Calculated properties

Formula & Space group & Case & Method & Remark & Result \\
\hline
orthorhombic InAgSe2(010) surface & - & 8.5 Å film & GGA-PBEsol & - & surface energy γ 0.30 J m⁻² \\
orthorhombic lanthanum tungsten nitride La2WN4(001) surface & Fddd & 16.4 Å film & r2SCAN+SOC & - & electron affinity 3.55 eV \\
Cs2CdGeS4 & I-4 & - & MACE-MPA-0 (machine-learned potential) & - & K_0 23 GPa \\
rhombohedral Sr2AsI(11-20) surface & R-3m & 13.7 Å film & EV93 & - & valence band maximum below the vacuum level 3.21 eV \\
HfZrAuAg & P4mm & (110) surface, 9.8 Å film & HSEsol & doubtful: it includes the strain energy of another functional's geometry & surface energy γ 1.79 J m⁻² \\
tetragonal intermetallic NiAg2Zn5 & I4/mmm & neutral Zn-site vacancy (VZn) (13-fold site), 32-atom cell & HSE06 hybrid DFT & - & DOS near E_F (about ±0.4 eV) 0.218 states/eV per atom \\
Co4Ga & I4/m & - & WC & doubtful: it includes the strain energy of another functional's geometry & formation energy per atom -0.07 eV per atom \\
orthorhombic intermetallic La2CoIn & Cmcm & - & GGA-PBEsol & - & formation energy per atom -0.29 eV per atom \\
orthorhombic intermetallic Mn4GaAl3 & Pmmm & neutral Al-on-Mn antisite (AlMn) (next to 6 Al, 2 Ga and 4 Mn), 32-atom cell, from the pure elements & HSE06 hybrid DFT & doubtful: it includes the strain energy of another functional's geometry & energy of formation 0.08 eV \\
orthorhombic sodium lithium iodide Na4LiI5(001) surface & Immm & 11.2 Å film & HSE06 hybrid DFT & - & surface energy γ 0.21 J m⁻² \\
triclinic cesium tin zinc telluride Cs2SnZn2Te4 & P-1 & neutral Cs-site vacancy (VCs), 27-atom cell, from the pure elements & r2SCAN-L & doubtful: it includes the strain energy of another functional's geometry & energy of formation 2.26 eV \\
KTlAu2Te2 & P-3m1 & (11-20) surface, 4.7 Å film & HSE06 hybrid DFT & - & computed direct gap E_g,dir 1.012 eV \\